Computed values

At the r²SCAN-L level, IrRuPt2O8 (space group Immm) (remark: doubtful: the cells may be in different spin or electronic states, so their differences needn't come from the stated change) shows a magnetization M of 0.13 Bohr magnetons per atom.
At the SevenNet-0 (machine-learned potential) level, Ta5Cr (space group No. 164) shows a lowest zone-centre optic mode frequency (negative when imaginary) of 60.17 cm^-1.